NTaV2 (C2/m) was studied in DFT (PBEsol), where its cell length a equals 7.925 Å, its unit-cell edge length b equals 4.362 Å, its unit-cell parameter c equals 2.821 Å, its density equals 10.18 g cm⁻³, its avg. NN distance r_NN equals 1.998 Å and its angle β between the conventional lattice vectors a and c equals 96.60 °.